First-principles data

1. W (110), bare, reaction [C5H14NSi]* + Zr(NMe2)4 → NMe2* + [C5H14NSi]Zr(NMe2)3* (Zr(NMe2)4 = tetrakis(dimethylamido)zirconium) at a full inhibitor layer of (dimethylamino)trimethylsilane (bound by SiMe3(NMe2) → SiC5H14N* + ½ H2; 2.0 per nm²), 1.48 nm² periodic slab model: r²SCAN+rVV10 QTAIM charge of the reacting W atom at the transition state 0.32 e, QTAIM charge of the reacting Zr atom at the transition state 2.33 e